Calculated properties

Calculations on Pt7Ni2 (space group P-31m) with MEAM (force field) (remark: without LO-TO splitting) yield a highest Γ-point phonon frequency of 200 1/cm.
Calculations on tetragonal Mo2SiP (space group P4mm) with HSE06 yield a calculated energy gap of 0.00 eV.